When KLiCu2Br4 (I222) is calculated with GW (G0W0 from r²SCAN), the calculated band gap is 3.82 eV.
When a Hf substitutional on Zr (Hf_{Zr}) (site 1 of 2) in ZrNiSi (No. 44) (1 of 8 replaced) is calculated with r²SCAN+rVV10, the density of states within about 0.4 eV of the Fermi energy is 0.538 states/eV per atom.